clean α-Al2O3(0001), surface Al atom (bonded to 3 O, and to N of the adsorbate; 0.3 Å above the adsorbate-free surface's top heavy atom; one of 2 alike) beside intact adsorbed ZrCp(NMe2)3, θ = 0.73 nm⁻²
functional: HSE06 ΔSCF on r2SCAN+rVV10 geometries
remark: its lab check passed, but had no case like this; partly dissociated, with a bond stretched by over 18%; its calibration, in a metal, may not carry over; at best metastable, as a reacted form is lower
core-level Al 2p3/2 binding energy (from the vacuum level of the adsorbate-free surface, calibrated to one measured line): 78.00 eV

manganese–lutetium neutral-atom pair in isolation, lowest-energy state found, with respect to the isolated atoms
functional: scalar-relativistic PBE0
remark: not checked against measurements
interaction energy (0.3 Å apart): 9787.1 eV
interaction energy (0.35 Å apart): 6497.0 eV
interaction energy (0.4 Å apart): 4393.7 eV
interaction energy (0.45 Å apart): 3038.8 eV
interaction energy (0.5 Å apart): 2158.5 eV
interaction energy (0.6 Å apart): 1157.9 eV

disordered RuO2/Ru(0001) with 3.8 OH nm⁻², a stand-in for ruthenium's native oxide, reaction OH* + AcOH → OAc* + H2O (AcOH = acetic acid), at a gas pressure of 10 Pa, in a 1.57 nm² simulation cell
functional: transition-state theory on r2SCAN+rVV10
remark: this method missed its lab check on sticking probabilities; an upper limit; no saddle was found; one patch of a glass that a learned potential made; the path is probably at a poor site
log10 of the net rate per site in s⁻¹, ignoring competing reactions (150 °C): 4.2
log10 of the net rate per site in s⁻¹, ignoring competing reactions (250 °C): 4.5
log10 of the net rate per site in s⁻¹, ignoring competing reactions (350 °C): 4.4
log10 of the net rate per site in s⁻¹, ignoring competing reactions (450 °C): 4.4

surface reaction TaCl5* + AlI3* ⟶ AlClI3* + TaCl4* on the Al-terminated Al3Ta(110) slab
functional: r2SCAN+rVV10//rev-vdW-DF2
remark: this method puts whole depositions too far uphill; a bond is so stretched that an adsorbate may be little more than its pieces; the program warned about an electronic state
reaction energy (each species adsorbed separately): -0.21 eV

amorphous In-Ga-Zn-O (In:Ga:Zn = 1:3:6), O atom (bonded to 1 In and 3 Zn; 3.16 Å from the defect) at an O vacancy (charge 0; the missing O was bonded to 1 In and 2 Zn; nearest metals Zn at 1.6 Å, Zn at 1.7 Å, In at 1.9 Å, Zn at 3.0 Å and Zn at 3.0 Å)
functional: HSE06 on r2SCAN geometries
remark: such values missed their lab check; a learned potential made the glass
quadrupole coupling C_Q of ¹⁷O: 1.59 MHz

hydrogen-terminated Si(001)-2×1 surface, reaction SnH4(g) + H* → SnH3* + H2(g) (exchange with a surface group; the two bonds swap partners) at a surface Ge atom next to Si, periodic surface cell, 2.36 nm²
functional: r2SCAN+rVV10
zero-point correction to the activation barrier (from the adsorbed state): -0.01 eV
zero-point correction to the transition-state energy (relative to the separated reactants): 0.03 eV
zero-point correction to the adsorption energy before reaction: 0.03 eV
zero-point correction to the reaction energy (from the separated reactants to the separated products): -0.08 eV

AlN(0001) with a mixed 3:1 NH2:NH3 termination, one group on every top Al atom, Hf(NO3)4 adsorbed, simulation cell cross-section 1.00 nm²
functional: r2SCAN+rVV10
remark: the adsorbed molecule has a nearly broken bond; the polar slab has an unscreened field
change in the cell's dipole moment on adsorption (positive if its positive end points outward): -1.77 e Å
zero-point correction to the adsorption energy: 0.12 eV
harmonic entropy of adsorption (250 °C, 1 bar): -230 J/(mol K)

Ta (space group Im-3m), free-standing 0.83 nm diameter [110] nanowire, 14 atoms per repeat
functional: r²SCAN
remark: not checked against measurements; magnetic here, unlike the bulk, perhaps spuriously
excess energy over the bulk crystal (0 K): 1.582 eV/atom
excess energy per nominal surface area (0 K): 2.91 J/m²